Simulation summary

LAK on r2SCAN geometries gives an O atom (bonded to 1 In and 2 Zn; 2.64 Å from the defect) at interstitial H (charge +1; as a hydroxyl; nearest metals Zn at 2.4 Å, Zn at 2.5 Å, In at 2.7 Å, Ga at 3.5 Å and In at 3.6 Å) in amorphous InGaZnO4 of low density (5.24 g/cm³) (remark: such values missed their lab check; a learned potential made the glass) a ¹⁷O C_Q of 4.22 MHz.
r2SCAN on HSE06 geometries predicts that C on O's site next to Mg on Si's site in α-quartz SiO2 (P3221) (charge 0, spin 1, about C1 symmetry, nucleus: O with 2 Si at 1.61 to 1.62 Å, 2.84 Å from the atom with the most spin) (remark: the ground state is unsure) has a ¹⁷O nuclear quadrupole coupling e²Qq/h of -4.76 MHz and a site spin magnetisation (Voronoi-cell integration) of 0.042 electrons.